Simulation summary

r2SCAN+rVV10 predicts that the reaction Hf(NMe2)4 → HfC8H24N4(H)* (in which the surface's O-H bond parts, with what it took from the surface in brackets; Hf(NMe2)4 = tetrakis(dimethylamido)hafnium) at a full inhibitor layer of ethanol (bound by EtOH + OH* → C2H5O* + H2O; 5.9 per nm²), less one molecule per cell, on amorphous HfO2 surface bearing 6.7 OH groups per nm² (surface cell area 1.19 nm²) (remark: one patch of a glass that a learned potential made) has a length of the reacting N–H bond in the transition-state structure of 1.23 Å and a length of the reacting O–H bond in the transition-state structure of 1.25 Å.